* ZrPbO4(110) in I4_1md, 9.8 Å thick film: DFT-PBEsol conduction band minimum below the vacuum level 6.45 eV
* Zr2AuAg(110) in P4mm, 9.8 Å thick film: DFT-r2SCAN density of electronic states g(E) within roughly 0.2 eV on either side of the Fermi level 0.689 states/eV per atom
* CdSn3Se4(110) in P4/mmm, 14.7 Å thick film: PET-MAD-S 1.6 (machine-learned potential) specific surface energy 0.23 J m⁻²
* Ag2HgSnS2Se2 in C2, Br substituting for S, 1 in 8: DFT-PBEsol energy of substitution 0.08 eV
* Rh4PdAl5 in P4/mmm, (110) surface, 8.3 Å film: DFT-PBEsol specific surface energy 1.98 J m⁻²
* defect pyrochlore KNbO3, cesium-for-potassium substitution, sublattice concentration 1/8: GW (G0W0 from HSE06) theoretical largest energy gap near the Fermi level 4.523 eV, theoretical energy separation between the highest filled and lowest empty states 4.523 eV
* K2NiF4-type Sr2RuO4, calcium-for-ruthenium substitution, sublattice concentration 1/5: DFT-r2SCAN (remark: doubtful: the average over energy may be far from the value at the Fermi level itself, and can even change the other way) density of electronic states g(E) within roughly 0.4 eV on either side of the Fermi level 0.443 states/eV per atom
* InGa6As7 in R3: DFT-HSE06 theoretical largest energy gap near the Fermi level 1.167 eV, theoretical energy separation between the highest filled and lowest empty states 1.167 eV